{"formula": "InUI6", "sg": "R-3", "xc": "r2SCAN+U", "average electron effective mass [m0]": 1.20}
{"formula": "Na3ZrV2Se6", "sg": "C2/m", "xc": "r²SCAN", "average electron effective mass [m0]": 35.00}
{"formula": "KSc(SeO4)2", "sg": "C2/m", "xc": "r²SCAN", "average electron effective mass [m0]": 1.40}
{"formula": "Ba3PtO4", "sg": "I4/mmm", "xc": "r²SCAN", "average electron effective mass [m0]": 0.69}
{"formula": "RbAuThSe3", "sg": "Cmcm", "xc": "r2SCAN+rVV10", "average electron effective mass [m0]": 0.37}
{"formula": "CsPdScCl6", "sg": "P312", "xc": "r2SCAN+rVV10", "average electron effective mass [m0]": 12.00}
{"formula": "Mn2TiO6", "sg": "P-31m", "xc": "r2SCAN+U", "average electron effective mass [m0]": 1.60}
{"formula": "Y2BeO4", "sg": "Pnma", "xc": "r²SCAN", "average electron effective mass [m0]": 0.55}
{"formula": "langasite-type Sr3Fe3SbSi2O14", "xc": "r2SCAN+U", "average electron effective mass [m0]": 8.40}
{"formula": "CsLiPbCl6", "sg": "P312", "xc": "r2SCAN+rVV10", "average electron effective mass [m0]": 2.10}
{"formula": "RbLiPu2Br8", "sg": "P2/m", "xc": "r2SCAN+rVV10", "average electron effective mass [m0]": 7.50}
{"formula": "NaHg2GaCl4", "sg": "P1", "xc": "r2SCAN+rVV10", "average electron effective mass [m0]": 0.47}